compound, space group, system, functional, result
TiPSe, -, "film with its surfaces parallel to the (001) planes, ~12 Å thick, indexed on the ordered crystal's axes, outermost Se replaced by Te", SOGGA, DOS near E_F (about ±0.2 eV) 0.360 states/eV per atom
Y4Rh3Pd, P4/mmm, "neutral Pd vacancy, 32-atom cell, from the pure elements", r2SCAN, E_form 1.75 eV
TaWS₃Se, "Pm, monoclinic", "two-dimensional crystal, 3 layers thick", HSE12+SOC, DOS near E_F (about ±0.2 eV) 0.232 states/eV per atom
Ti₃WRu₂, -, "film with its surfaces parallel to the (110) planes, about 9 Å thick, with iridium in place of the outermost ruthenium", HSEsol, work function 4.79 eV